Computed values

With r²SCAN, we obtain for In₃GaO₆ (No. 148) an energy of formation of -1.9 eV per atom. With r²SCAN+rVV10, we obtain for KTl₂TaBr₈ (No. 2) an energy above hull of 55 meV/atom, a cohesive energy of 3.29 eV/atom, a density of 5.17 g/cm³ and a formation energy with spin-orbit coupling of -1.106 eV/atom. With r²SCAN+rVV10, we obtain for a (001)-oriented surface of BaYAgSe₃ (No. 11) (top layer Se, then YSe) a tensile surface stress averaged over directions of 1.2 N/m. With r²SCAN, we obtain for the (100) surface of RhGa3 (P42/mnm) (ending in 2 Ga over Rh) a work function of 4.0 eV. Calculations on a (010)-oriented surface of Ba₂HoInSe₅ (No. 36) (top layer Se, then InSe, from the bulk band edges) with HSE06 (remark: 4f levels left out) yield an electron affinity of 4.2 eV. Calculations on the (31-1) surface of Ba2YAg5S6 (C2/m) (ending in S over Ag, from the bulk band edges) with HSE06 yield an ionization potential of 5.2 eV. With HSE06, we obtain for a (010)-oriented surface of Sr₂TmSbO₆ (No. 14) (top layer O, then O and SrO, from the bulk band edges) (remark: 4f levels left out) an ionization potential of 7.5 eV. Calculations on v_Ge in Ag₂SnGeS₄ (No. 31) with r²SCAN with HSE06 band edges yield a transition level above valence band (-2/-4) of 1.56 eV and a transition level below conduction band (-2/-4) of 0.63 eV.